First-principles data

- gaseous Zr(NMe2)(OH), name: (dimethylamido)(hydroxo)zirconium: ωB97M-V//ωB97X-D3(BJ) (remark: a ground state's spin is unsure; spin-contaminated) proportion of Zr 5s character in the vertically ionised molecular orbital 53 %, proportion of Zr 4d character in the vertically ionised molecular orbital 37 %, fraction of the vertically ionized orbital outside the occupied free-atom shells 7 %, root-mean-square radius of the orbital emptied on vertical ionisation 1.9 Å